Simulation summary

Formula & Symmetry & Case & Method & Bader charge on O [e] & Bader atomic volume of oxygen [Å³] \\
\hline
ZrSi$_{2}$ & No. 63 & interstitial O, lowest-energy site, O coordinated by 1 Si and 1 Zr & r²SCAN & -1.55 & 10.5 \\